The initial uptake of (cyclopentadienyl)tris(dimethylamido)hafnium after the inhibitor 2,2,6,6-tetramethyl-3,5-heptanedione (enol) (100 Pa; a layer with a one-molecule gap in each cell wherever it stays) on clean Cu(111) compared with amorphous SiO2 with an OH density of 4.1 nm⁻² (10 Pa precursor partial pressure) was studied in transition-state theory on r2SCAN+rVV10 (no better than guessing on published processes) (remark: this method missed its lab check on sticking probabilities; first steps on ideal surfaces, not a film's selectivity; one patch of a glass that a learned potential made; the limits are for a further step that takes 1 s or no time; the slab has a lower form; this approach missed its lab check on selectivity; uptake on Cu(111) may be too high; uptake on SiO2 is rough), where its log10 uptake-rate ratio, Cu(111) over SiO2, at 350 °C (lower bound) equals -0.3 and its orders of magnitude by which uptake on Cu(111) is faster than on SiO2 at 350 °C, upper limit equals 1.5.